Simulation summary

DFT-r2SCAN run on low-density a-InGaZnO₄ (ρ = 5.24 g/cm³), Zn atom (neighbours O at 1.93, 2.03 and 2.05 Å; H at 1.69 Å; nearest metal Zn at 3.06 Å; 1.69 Å from the defect) at interstitial H (charge -1; as H on metal; nearest metals Zn at 1.7 Å, Zn at 1.8 Å, In at 3.1 Å, In at 3.4 Å and Zn at 3.7 Å) (remark: such values missed their lab check; a learned potential made the glass; the structure isn't a minimum in HSE06; usually not the lowest form at this charge; includes a lasting rearrangement of the glass) finished: electric quadrupole interaction constant C_Q(⁶⁷Zn) = -19.2 MHz, EFG asymmetry parameter η = 0.59